Calculated properties

## Ba2TiSnO6 (space group Fm-3m)
HSE06+BSE results
binding energy Eb of the lowest-energy direct exciton: 0.987 eV
refractive index at 589 nm including excitonic effects: 2.263

## La2C2N4ClF (space group Pm)
HSE06+BSE results
remark: doubtful
binding energy Eb of the lowest-energy direct exciton: 0.806 eV
photon energy of the first optically allowed exciton resonance: 4.003 eV
refractive index at 589 nm including excitonic effects: 2.187

## RbSr2O6I (space group R-3)
HSE06+BSE results
binding energy Eb of the lowest-energy direct exciton: 1.762 eV
refractive index at 589 nm including excitonic effects: 1.869

## fluorite CeO2
HSE06+BSE results
remark: doubtful
binding energy Eb of the lowest-energy direct exciton: 0.425 eV
photon energy of the first optically allowed exciton resonance: 3.240 eV
refractive index at 589 nm including excitonic effects: 2.726
experiment: refractive index = 2.2 (cubic, at 5000 nm)

## ordered Si0.25Ge0.75O2 (space group P-4), +2.4% biaxial strain in the (001) plane, other dimensions held
HSE06+BSE results
binding energy Eb of the lowest-energy direct exciton: 1.434 eV
photon energy of the first optically allowed exciton resonance: 4.648 eV
refractive index at 589 nm including excitonic effects: 1.649

## CsRbCaBr4 (space group I4mm), on the lattice of CsRbCaCl4
HSE06+BSE results
binding energy Eb of the lowest-energy direct exciton: 0.818 eV
photon energy of the first optically allowed exciton resonance: 5.081 eV
refractive index at 589 nm including excitonic effects: 1.913

## KClF6 (space group R-3), +2.25% uniaxial strain along [11-20], other dimensions held
HSE06+BSE results
binding energy Eb of the lowest-energy direct exciton: 2.837 eV
photon energy of the first optically allowed exciton resonance: 2.467 eV

## LiHgBiF6 (space group P3), +1% uniaxial strain along [0001]
HSE06+BSE results
binding energy Eb of the lowest-energy direct exciton: 1.222 eV
photon energy of the first optically allowed exciton resonance: 4.451 eV
refractive index at 589 nm including excitonic effects: 1.928

## Y2SiMoO8 (space group I-4)
HSE06+BSE results
binding energy Eb of the lowest-energy direct exciton: 0.999 eV
photon energy of the first optically allowed exciton resonance: 2.988 eV
refractive index at 589 nm including excitonic effects: 2.114

## M'-YTaO4 (space group P2/c), +4.5% shear strain between [010] and [100]
HSE06+BSE results
binding energy Eb of the lowest-energy direct exciton: 1.069 eV
photon energy of the first optically allowed exciton resonance: 5.500 eV
refractive index at 589 nm including excitonic effects: 2.183

## GaTaO4 (space group C2/m)
HSE06+BSE results
binding energy Eb of the lowest-energy direct exciton: 1.060 eV
photon energy of the first optically allowed exciton resonance: 5.310 eV
refractive index at 589 nm including excitonic effects: 2.073

## wolframite InNbO4
HSE06+BSE results
binding energy Eb of the lowest-energy direct exciton: 0.545 eV
photon energy of the first optically allowed exciton resonance: 4.530 eV
refractive index at 589 nm including excitonic effects: 2.304

## Na2SrPbI6 (space group R3)
HSE06+BSE results
binding energy Eb of the lowest-energy direct exciton: 0.702 eV
photon energy of the first optically allowed exciton resonance: 3.544 eV
refractive index at 589 nm including excitonic effects: 2.350

## SrO2 (space group Cmcm)
HSE06+BSE results
binding energy Eb of the lowest-energy direct exciton: 2.805 eV

## CsKBrI (space group R3m), +2% uniaxial strain along [0001], other dimensions held
HSE06+BSE results
binding energy Eb of the lowest-energy direct exciton: 0.768 eV
photon energy of the first optically allowed exciton resonance: 3.931 eV
refractive index at 589 nm including excitonic effects: 1.880

## SeO2 (space group Pmc21)
HSE06+BSE results
binding energy Eb of the lowest-energy direct exciton: 1.274 eV
photon energy of the first optically allowed exciton resonance: 4.241 eV
refractive index at 589 nm including excitonic effects: 2.135
experiment: SeO2 (P42/mbc): refractive index = 1.76 (at 589 nm)

## lithium niobate-type MgTiO3
G0W0+BSE results
binding energy Eb of the lowest-energy direct exciton: 0.921 eV
photon energy of the first optically allowed exciton resonance: 4.990 eV
refractive index at 589 nm including excitonic effects: 2.222
experiment: MgTiO3 (geikielite (hexagonal), R-3): refractive index = 2.19 (mean index)

## MgF2 (space group Pa-3)
HSE06+BSE results
binding energy Eb of the lowest-energy direct exciton: 1.474 eV
photon energy of the first optically allowed exciton resonance: 7.964 eV
refractive index at 589 nm including excitonic effects: 1.455
experiment: MgF2 (P42/mnm): refractive index = 1.384 (middle of the visible)

## CsSr2O6I (space group R-3)
HSE06+BSE results
binding energy Eb of the lowest-energy direct exciton: 1.840 eV
refractive index at 589 nm including excitonic effects: 1.841

## scheelite-type ScVO4 (space group I41/a)
G0W0+BSE results
binding energy Eb of the lowest-energy direct exciton: 0.790 eV
photon energy of the first optically allowed exciton resonance: 3.579 eV
refractive index at 589 nm including excitonic effects: 2.408

## TeO2 (space group Fdd2), +2% uniaxial strain along [010], other dimensions held
HSE06+BSE results
remark: doubtful: the k-points may have missed a band edge, or a crossing of bands
binding energy Eb of the lowest-energy direct exciton: 0.582 eV

## LaHBr2 (space group R3m), on the lattice of LaHCl2
HSE06+BSE results
remark: doubtful
binding energy Eb of the lowest-energy direct exciton: 0.408 eV
refractive index at 589 nm including excitonic effects: 2.306

## PbSi4O9 (space group C2)
HSE06+BSE results
binding energy Eb of the lowest-energy direct exciton: 0.857 eV
refractive index at 589 nm including excitonic effects: 1.881

## CaGa2As2O7 (space group R32)
HSE06+BSE results
binding energy Eb of the lowest-energy direct exciton: 1.119 eV
photon energy of the first optically allowed exciton resonance: 4.322 eV
refractive index at 589 nm including excitonic effects: 1.935